DFT results

Within r2SCAN, the (301) surface of Zr2NbSi2 (space group P4/mbm) is found to have a surface formation energy of 2.38 J m-2.